Computed values

* bond scission of adsorbed MoO(OH) that gives MoO* and OH* on the Si-terminated (110) surface of Mo<sub>5</sub>Si<sub>3</sub>: rev-vdW-DF2 (remark: this method missed its lab check; only an estimate, as no saddle converged) activation barrier relative to the adsorbed reactant 0.46 eV
* unsupported (111) nanosheet comprising 5 cationic layers of m-Hf<sub>0.5</sub>Zr<sub>0.5</sub>O<sub>2</sub> (P21/c), interleaved Hf and Zr planes, top and bottom surfaces each with 4 H<sub>2</sub>O adsorbed per 49 Å² cell: r2SCAN+rVV10 (remark: not checked against measurements; sensitive to the arrangement of H) average cation–OH bond length for OH coordinated to 2 cations on the higher-vacuum-level face 2.15 Å, avg. Bader charge of 2-fold cation-coordinated OH on the slab face with higher E<sub>vac</sub> -0.69 e, mean d(cation–H<sub>2</sub>O) for H<sub>2</sub>O bonded to 1 cation on the face with higher E<sub>vac</sub> 2.41 Å, atoms-in-molecules (AIM) charge averaged over H<sub>2</sub>O species bonded to 1 cation on the face with the higher-lying vacuum level 0.01 e
* freestanding Al<sub>2</sub>O<sub>3</sub> thin film with (100) surfaces and 6 cation layers derived from the bulk θ structure (C2/m), 2×1 slab with H<sub>2</sub>O adsorbed on both sides, 2 per 33 Å² on each, indexed to a 11.8 × 2.9 × 5.6 Å cell: LDA on r2SCAN+rVV10 geometries (remark: the same calculation in r2SCAN+rVV10 missed its lab check) surface energy (mean of both faces, relative to the crystal and free H2O at 0 K) -0.19 J m⁻², ΔE<sub>ads</sub> per H<sub>2</sub>O vs. the bare slab (exothermic if negative) -1.119 eV
* single Mo adatom on Cu(100) with Zn in a quarter of its top layer: r2SCAN+rVV10 (remark: this method missed its lab check on metal adatoms; the added element's arrangement is assumed) E<sub>ads</sub> (vs. isolated atom, negative = bound) -2.565 eV